First-principles data

Within PBEsol, Ti4VAl3 in I4/mmm (remark: without LO-TO splitting) is found to have a top optical phonon of 358 cm-1.